DFT results

crystal & system & functional & remark & result \\
\hline
silicon (Si) & As-N pair (As(Si)–N(i)), charge 0, Cs symmetry & RPBE at r2SCAN's lattice & - & mean distance from N to 2 Si neighbours (for the defect's N, 64-site cell, one k-point) 1.733 Å \\
clean tungsten (110) surface & reaction HfCl4 → HfCl3* + Cl* at a full inhibitor layer of methanesulfonic acid (bound by MeSO3H → CH3SO3* + ½ H2; 6.1 per nm²), less one molecule per cell,, 1.48 nm² cell & rev-vdW-DF2//r2SCAN+rVV10 & not checked against measurements; from a constrained structure, not a true saddle; the inhibitors move aside, over an unknown barrier; the top may be a constrained point on the way into the layer & transition-state energy (relative to the separated reactants) -0.31 eV; shift of the transition-state energy by the inhibitor (inhibited less uninhibited surface, each at its best site) 2.31 eV \\
baddeleyite (zirconia) & Re substitutional on Zr (Re(Zr)), net spin 1 μB at charge -2 and 0 μB at charge -3 & r2SCAN & one charge is never the lowest (negative U); the spin is unsure; a lower electronic state was found; one vibration describes it poorly; the host also self-traps holes; such barriers missed their lab check, and real ones can be far lower & Marcus capture barrier (hole capture at charge -3) 2.43 eV \\
Mo(110), with half a layer of O in threefold hollows (2×1) & Cl atom (bonded to 3 Mo of the surface) of reacted SiH2Cl2 (split into ClH2Si (on O) and Cl (on Mo)), coverage 0.89 per nm² & r2SCAN on r2SCAN+rVV10 geometries & other products may be lower & Bader charge of Cl (ground state) -0.57 e; Bader charge of Cl (with the core hole, counting its charge) -0.05 e; adsorbate's gain of Bader electrons with the core hole (which overstates the charge transfer) 0.49 \\